First-principles data

formula & space group & theory & formation enthalpy [eV per atom] \\
\hline
KMnSbI6 & P312 & r2SCAN+U+rVV10 & -0.79 \\
Cl5 Co1 K3 & I4/mcm, #140 & r2SCAN+U+rVV10 & -1.85 \\
Na1 O8 Se2 Tm1 & P-1, #2 & DFT (r2SCAN) & -1.68 \\
NbSbSe4 & C2/m & r2SCAN+rVV10 & -0.59 \\
Li2PuBr6 & P-31m & r2SCAN+rVV10 & -1.66 \\
Ag4 Cl6 F1 & C2, #5 & r2SCAN+rVV10 & -0.66 \\
TiFe4Cu & F-43m & DFT (r2SCAN) & 0.04 \\
Ba12InSi5 & Immm & DFT (r2SCAN) & -0.39 \\